Task: estimate the DFT (r2SCAN) result for CsVN₂ (Fd3̄m).
Answer: formation energy -0.96 eV/atom

Q: What does DFT (r2SCAN) give for Sr₂AuN (Cmcm)?
A: The magnetic moment per atom is 0.00 Bohr magnetons per atom.

Task: estimate the r²SCAN+rVV10 result for Ho₃ScO₆ (Ia3̄).
Answer: theoretical density 7.65 g/cm3 and E_compound − E_competing phases 26 meV/atom

Q: What does DFT (r2SCAN) give for Ca₃Mg₂Ni₁₃ (101̄4) (R3̄m)?
A: The surface energy γ is 1.58 J/m².